Compound	Case	Method	Remark	Result
amorphous InZnO_x (In/Zn = 1/2)	Zn atom (bonded to 4 O; 3.21 Å from the defect) at an O vacancy (charge +2; the missing O was bonded to 3 Zn; nearest metals Zn at 2.1 Å, Zn at 2.2 Å, Zn at 2.8 Å, Zn at 2.8 Å and Zn at 3.2 Å)	HSE06 on r2SCAN geometries	such values missed their lab check; a learned potential made the glass	zinc-67 quadrupolar coupling C_Q 26.1 MHz
amorphous In-Zn oxide (In:Zn = 1:5)	Zn atom (bonded to 4 O at 1.93 to 2.14 Å), defect-free, quenched sample 5	LAK on r2SCAN geometries	such values missed their lab check; a learned potential made the glass	zinc-67 quadrupolar coupling C_Q 31.6 MHz
non-crystalline In–Ga–Zn oxide with [In]:[Ga]:[Zn] = 1:3:6	Zn atom (bonded to 5 O; to 4 O without the defect; 3.43 Å from the defect) at an O vacancy with one H 4.0 Å away (charge -1; as H on metal; the missing O was bonded to 2 Ga and 2 Zn; the metals nearest to the vacant site are Ga at 1.3 Å, Zn at 1.8 Å, Zn at 2.0 Å, Zn at 3.1 Å and Ga at 3.6 Å)	r²SCAN	such values missed their lab check; a learned potential made the glass; metals trap two of the electrons, and in HSE06 such forms are almost never as stable as charge +1; includes a lasting rearrangement of the glass	zinc-67 quadrupolar coupling C_Q 17.6 MHz; quadrupolar asymmetry parameter η_Q 0.31
amorphous GaZnO_x (Ga/Zn = 1/5)	Zn atom (bonded to 4 O; 3.41 Å from the defect) at interstitial H (charge +1; as a hydroxyl; nearest metals Zn at 2.5 Å, Ga at 2.5 Å, Zn at 2.5 Å, Zn at 2.6 Å and Zn at 2.7 Å)	LAK on r2SCAN geometries	such values missed their lab check; a learned potential made the glass	zinc-67 quadrupolar coupling C_Q 50.4 MHz
amorphous InZnO_x (In/Zn = 1/3)	Zn atom (bonded to 4 O; 2.59 Å from the defect) at an O vacancy with one H 4.1 Å away (charge -1; as H on metal; the missing O was bonded to 1 In and 3 Zn; the metals nearest to the vacant site are In at 1.4 Å, Zn at 1.8 Å, Zn at 2.1 Å, Zn at 2.7 Å and Zn at 3.3 Å)	r²SCAN	such values missed their lab check; a learned potential made the glass; it may ionize in a larger cell; metals trap two of the electrons, and in HSE06 such forms are almost never as stable as charge +1; the sign means little, as η is near 1	zinc-67 quadrupolar coupling C_Q 22.9 MHz; quadrupolar asymmetry parameter η_Q 0.98
amorphous GaZnO_x (Ga/Zn = 1/2)	Zn atom (bonded to 4 O; 2.42 Å from the defect) at interstitial H (charge +1; as a hydroxyl; nearest metals Ga at 2.4 Å, Zn at 2.4 Å, Zn at 2.5 Å, Zn at 2.9 Å and Zn at 3.0 Å)	HSE06 on r2SCAN geometries	such values missed their lab check; a learned potential made the glass; includes a lasting rearrangement of the glass	zinc-67 quadrupolar coupling C_Q -13.3 MHz
amorphous GaZnO_x (Ga/Zn = 1/1)	Zn atom (with a share of the trapped electrons; neighbours O at 1.99, 2.03 and 2.13 Å; nearest metal Zn at 2.63 Å; 1.54 Å from the defect) at an O vacancy (charge 0; the missing O was bonded to 1 Ga and 3 Zn; nearest metals Zn at 1.5 Å, Zn at 1.6 Å, Zn at 1.9 Å, Ga at 1.9 Å and Zn at 3.7 Å)	LAK on r2SCAN geometries	such values missed their lab check; a learned potential made the glass	zinc-67 quadrupolar coupling C_Q 24.0 MHz; quadrupolar asymmetry parameter η_Q 0.56
amorphous InZnO_x (In/Zn = 1/1)	Zn atom (bonded to 4 O; 3.41 Å from the defect) at interstitial H (charge -1; as H on metal; nearest metals Zn at 1.6 Å, In at 2.0 Å, In at 2.7 Å, Zn at 2.7 Å and Zn at 2.8 Å)	HSE06 on r2SCAN geometries	such values missed their lab check; a learned potential made the glass; usually not the lowest form at this charge; includes a lasting rearrangement of the glass	zinc-67 quadrupolar coupling C_Q 13.8 MHz